* InGaZnO4 (IGZO) (space group No. 10), Zn-on-Ga antisite defect neighboring a Zn-on-Ga antisite defect (Zn_Ga–Zn_Ga), Ga and Zn ordered in rows, charge +1, spin 3/2, about Cs symmetry, nucleus: Zn with 5 O at 1.96 to 2.07 Å, part of the defect, 2.0 Å from the atom with the most spin: DD-PBE0 on HSE06 geometries (remark: the isotropic part lacks core polarization) isotropic hyperfine coupling constant of ⁶⁷Zn -12.8 MHz, axial component (A∥ − A_iso)/2 of the ⁶⁷Zn hyperfine tensor 0.26 MHz
* wurtzite zinc oxide, vacancy on the Zn sublattice neighboring Li replacing Zn (V_Zn–Li_Zn), charge -2, spin 1/2, about C1 symmetry, nucleus: Zn with 4 O at 1.94 to 1.99 Å, 3.48 Å from the atom with the most spin: PBEsol on HSE06 geometries (remark: the isotropic part lacks core polarization) isotropic hyperfine coupling constant of ⁶⁷Zn -2.40 MHz, axial component (A∥ − A_iso)/2 of the ⁶⁷Zn hyperfine tensor 0.03 MHz